{"compound": "(101) surface of α-cristobalite SiO2 with a single-silanol density of 4.9 nm⁻²", "system": "O atom (in C4H13N2O3Si; bonded to 2 O) of the adsorbed product of the step O-SiH(NMe2)2* + O3 → O-Si(NMe2)2(OOOH)* (earlier: SiH(NMe2)3 binds at O-H and loses NMe2 as HNMe2), surface concentration Γ = 0.61 nm⁻²", "method": "PBEsol ΔSCF on r2SCAN+rVV10 geometries", "remark": "its lab check passed, but had no case like this; the product may have lower forms; less sure, as electrons probably drifted into a level that the hole pulls down", "E_B(O 1s) (adsorbate-free surface E_vac = 0, calibrated to one experimental line) [eV]": 540.61, "O 1s BE shift from the substrate signal [eV]": 2.67}
{"compound": "amorphous GaZnO_x (Ga/Zn = 1/5)", "system": "Zn atom (bonded to 4 O at 1.94 to 2.11 Å), sample 6, generated by quenching, no defect introduced", "method": "DFT (r2SCAN)", "remark": "such values missed their lab check; a learned potential made the glass", "zinc-67 quadrupolar coupling C_Q [MHz]": -18.7, "quadrupolar asymmetry parameter η_Q": 0.76}
{"compound": "the reaction Rh(EtCp)* → Rh* + (EtCp)* on Rh(211)", "method": "harmonic transition-state theory on r2SCAN+rVV10//rev-vdW-DF2", "remark": "the same calculation in rev-vdW-DF2 missed its lab check on barriers; an adsorbate's ring lies on the surface, and has nearly left its metal; an earlier saddle may be higher; the slab's lower magnetic state isn't used", "log10 of the forward rate constant in s⁻¹ at 200 °C": 6.2, "log10 of the forward rate constant in s⁻¹ at 300 °C": 7.3, "log10 of the forward rate constant in s⁻¹ at 400 °C": 8.1}
{"compound": "Si vacancy with added 4 H near the interface of Si2N2O on Si(001)", "system": "in the silicon, 3.5 Å away from interface 1", "method": "HISS", "remark": "one site in one model; a broken-symmetry spin state; not checked against measurements", "energy of passivation with H2 molecules as the source or sink of atoms (E_F midway between the Si VBM and CBM, negative if exothermic) [eV]": -4.26}
{"compound": "O vacancy near the SiO2/Al0.25Ga0.75N interface, polar faces of Al0.25Ga0.75N", "system": "3.6 Å into the amorphous SiO2 from interface 1, the metal face, (0001), of Al0.25Ga0.75N against SiO2, at a site bonded to 2 Si, Fermi level at the VBM of Al0.25Ga0.75N, against O2 molecules", "method": "HISS", "remark": "one site in one model; not checked against measurements", "defect formation energy E_f for q = +2 [eV]": -0.23, "defect formation energy E_f for q = +1 [eV]": 2.76, "defect formation energy E_f for q = 0 [eV]": 6.63}
{"compound": "(0001)-oriented α-Al2O3 with its surface hydroxylated to 15.3 bridging OH per nm²", "system": "C atom (in C4H10O2Si; bonded to 2 H, O and C; one of 2 alike) of the adsorbed product of the step O-H* + O-Si(OEt)3* → (O)2Si(OEt)2* + EtOH (earlier: Si(OEt)4 binds at O-H and loses OEt as EtOH), surface concentration Γ = 0.73 nm⁻²", "method": "r2SCAN on r2SCAN+rVV10 geometries", "remark": "the product may have lower forms", "Bader effective charge of carbon in the ground state [e]": 0.50, "Bader charge on C in the core-hole state, including the charge of the hole [e]": -0.56, "core-hole-induced increase in the adsorbate's Bader electron count (overestimates CT)": 0.12, "highest minus lowest initial-state C 1s core-level shift (CLS) among like atoms [eV]": 0.07}
{"compound": "amorphous In-Ga-Zn oxide (In:Ga:Zn = 1:3:6)", "system": "O atom (bonded to 1 In, 1 Ga and 1 Zn; 2.91 Å from the defect) at interstitial H (charge -1; as H on metal; nearest metals Ga at 1.6 Å, Ga at 2.0 Å, Ga at 2.9 Å, In at 3.0 Å and Zn at 3.3 Å)", "method": "LAK on r2SCAN geometries", "remark": "such values missed their lab check; a learned potential made the glass; usually not the lowest form at this charge", "C_Q (e²qQ/h) of ¹⁷O [MHz]": 4.41}
{"compound": "wurtzite InN", "system": "Nb at the In position (Nb_In), Δμ_Nb = -2.58 eV, Δμ_In = 0 eV, relative to the elemental phases", "method": "r2SCAN with HSE06 band edges + a hydrogenic model with r2SCAN's band mass", "remark": "an unsure finite-size correction; not checked against measurements", "formation energy at the VBM for charge state +1 [eV]": -2.02, "formation energy at the VBM for charge state 0 [eV]": -1.35}
{"compound": "α-AlF3(01-12) at its sixfold site", "system": "reaction Al* + 3 F* + HBr(g) → Al vacancy + AlF2Br(g) + HF(g) at a top Al atom (originally bonded to 6 F), 1.92 nm² cell", "method": "r2SCAN+rVV10", "remark": "this method missed its lab check on which materials etch", "overall reaction energy, normalized per atom removed [eV]": 5.98}
{"compound": "ferroelectric orthorhombic HfO2", "system": "Sc–Ta complex (Sc_Hf–Ta_Hf), charge -1, spin 1/2, about C1 symmetry, nucleus: Sc with 7 O at 2.12 to 2.34 Å, part of the defect, 3.67 Å from the atom with the most spin", "method": "r2SCAN on HSE06 geometries", "remark": "the electron may be partly the host's own", "net unpaired spin inside the atomic Voronoi polyhedron [electrons]": 0.002}
{"compound": "Zn0.67Mg0.33O:In with compensating cation vacancies, layered hexagonal with the layers fixed flat, cation-site fractions 8.33% In and 4.17% vacant", "system": "zero stress, one Zn26Mg16In4O48 special quasirandom structure (SQS)", "method": "DFT (r2SCAN)", "remark": "not checked against measurements", "energy relative to the wurtzite-type (B4) structure [meV per formula unit]": -0.4}
{"compound": "a-InGaZnO (In:Ga:Zn = 5:1:6)", "system": "In atom (bonded to 6 O; 3.77 Å from the defect) at an O vacancy (charge 0; the missing O was bonded to 1 In and 2 Zn; nearest metals In at 1.3 Å, Zn at 1.7 Å, Zn at 2.7 Å, Zn at 2.8 Å and Zn at 3.2 Å)", "method": "DFT (r2SCAN)", "remark": "such values missed their lab check, which had only other elements; a learned potential made the glass; includes a lasting rearrangement of the glass", "¹¹⁵In NMR quadrupolar coupling parameter C_Q [MHz]": 125, "quadrupolar asymmetry parameter η_Q": 0.51}
{"compound": "wurtzite AlN with In on 8.33% of the cation sites and Lu on 8.33% of the cation sites", "system": "stress-free, one quasi-random Al40In4Lu4N48 cell", "method": "r2SCAN+rVV10", "mean Bader charge on Al atoms [e]": 2.50}
{"compound": "non-crystalline Zr2Al2O7", "system": "one N2 molecule, diffusion bottleneck in a single cell, its center 1.51 Å from the closest atom of the guest-free glass, closest contact d(N–O) = 2.17 Å", "method": "PBE0-D3(BJ) on r2SCAN+rVV10 geometries", "remark": "not checked against measurements; a learned potential made the glass; bonds of the glass change; for the intact gas, which may also react with the glass; the gas is partly an ion, which semilocal DFT favours; a lower path may be missing", "activation energy for permeation, from the gas phase to the top of the easiest path through the glass [eV]": 5.85, "energy barrier for diffusion along the easiest path through the glass (highest point minus lowest-energy site) [eV]": 4.20}
{"compound": "beta-Ga2O3", "system": "C–Zn complex (C_O–Zn_Ga), charge 0, spin 1/2, on the Ga site with 4 O at a mean 1.84 Å and the O site with 3 Ga at a mean 1.87 Å, about C1 symmetry, nucleus: Ga with 3 O at 1.84 to 1.88 Å and 1 C at 1.99 Å, 1.99 Å from the atom with the most spin", "method": "PBEsol on HSE06 geometries", "remark": "the isotropic part lacks core polarization", "A_iso(⁶⁹Ga) [MHz]": -8.14, "anisotropic part (A∥ − a_iso)/2 of the ⁶⁹Ga hyperfine interaction [MHz]": 10.7}
{"compound": "formation of the neutral aqueous complex [NiBr2(H2O)4] from [NiBr(H2O)5]⁺ and Br⁻ with release of H2O", "method": "r2SCAN-D4/SMD//B3LYP-D4 with no outer waters", "remark": "the same calculation in ωB97M-V/SMD missed its lab check; the method's mean absolute error on like measurements is 10.1 log units", "log stability constant (log₁₀ K) at 25 °C": 4.5}
{"compound": "gaseous Ru((CH3)3CNH)F4", "method": "ωB97M-V//ωB97X-D3(BJ)", "energy of the quartet relative to the doublet [kJ/mol]": 35.3}
{"compound": "zinc-blende GaP", "system": "Rh at the Ga position (Rh_Ga), total magnetization (μB): 2 for q = 0, 3 for q = -1, metastable minimum for q = 0", "method": "DD-r2SCAN", "remark": "such values missed their lab check", "reorganisation energy λ for q = 0, starting at the q = -1 equilibrium geometry [eV]": 0.17, "Huang-Rhys parameter for charge state 0, from the relaxed geometry of charge state -1": 8.0, "effective phonon energy at charge 0, 0/-1 configuration coordinate [meV]": 19, "reorganisation energy λ for q = -1, starting at the q = 0 equilibrium geometry [eV]": 0.18, "Huang-Rhys parameter for charge state -1, from the relaxed geometry of charge state 0": 8.2, "effective phonon energy at charge -1, 0/-1 configuration coordinate [meV]": 20}
{"compound": "hydrogen loss from adsorbed CH3OH (CH3OH* → CH2OH* + H*) on the Ru(0001) slab carrying 1.9 preadsorbed C5H4Me groups per nm²", "system": "surface cell area 1.59 nm²", "method": "rev-vdW-DF2", "remark": "this method missed its lab check on clean surfaces' barriers", "activation barrier relative to the adsorbed reactant [eV]": 0.63, "transition-state energy relative to the separately adsorbed products [eV]": 1.02}
{"compound": "wurtzite AlN", "system": "W at the Al position (W_Al), charge -1, spin 2, about Cs symmetry, nucleus: Al with 4 N at 1.85 to 1.90 Å, 3.17 Å from the atom with the most spin, mean of 2 alike", "method": "DD-PBE0 on HSE06 geometries", "remark": "sensitive to the k-mesh; the isotropic part lacks core polarization", "isotropic component of the aluminum-27 hyperfine interaction [MHz]": 7.99, "²⁷Al anisotropic hyperfine constant b (A∥ = a + 2b) [MHz]": 0.58}
{"compound": "CoSi", "space_group": "P213, #198", "system": "unsupported 1.75-nm-thick nanosheet with (100) faces, made, film of 32 atomic layers, two mixed Co/Si surfaces cut 0.87 Å above the underlying Co/Si layer, top surface covered with an ordered fluorine adlayer of 5.2 atoms nm⁻²", "method": "RPBE on rescaled r2SCAN geometries", "remark": "this method missed its lab check on elements' work functions", "average work function of the top and bottom surfaces [eV]": 5.18}
{"compound": "amorphous InGaO_x (In/Ga = 2/1)", "system": "O atom (bonded to 3 In and 1 Ga; 3.63 Å from the defect) at interstitial H (charge -1; as H on metal; nearest metals In at 1.9 Å, In at 2.0 Å, In at 2.3 Å, Ga at 3.2 Å and In at 3.3 Å)", "method": "LAK on r2SCAN geometries", "remark": "such values missed their lab check; a learned potential made the glass; usually not the lowest form at this charge", "C_Q (e²qQ/h) of ¹⁷O [MHz]": 2.12}
{"compound": "a free-standing (001) film of 6 cation layers cut from monoclinic (P21/c) Hf0.5Zr0.5O2", "system": "Hf and Zr in alternate planes, 2×1 cell, bare, doped with 2 Sm for Hf and 1 O vacancy per 53 Å² cell, dopants in the second cation layer at the face with the lower vacuum level before doping", "method": "LDA on r2SCAN+rVV10 geometries", "remark": "the same calculation in r2SCAN+rVV10 missed its lab check; includes a rearrangement of a face with the dopants in the middle", "Sm segregation energy relative to the central layer of the film, negative for favorable segregation [eV per Sm]": 0.031}
{"compound": "rutile SnO2", "space_group": "P42/mnm", "system": "Co on Sn's site, charge +1, spin 1, about C2v symmetry, nucleus: O with 1 Co at 1.91 Å and 2 Sn at 2.09 to 2.11 Å, 1.91 Å from the atom with the most spin, mean of 4 alike", "method": "DD-PBE0 on HSE06 geometries", "remark": "the ground state is unsure", "¹⁷O A_iso [MHz]": -3.75, "¹⁷O dipolar hyperfine coupling T (A∥ = a_iso + 2T) [MHz]": -7.18, "e²qQ/h for ¹⁷O [MHz]": 7.09, "net unpaired spin inside the atomic Voronoi polyhedron [electrons]": 0.027}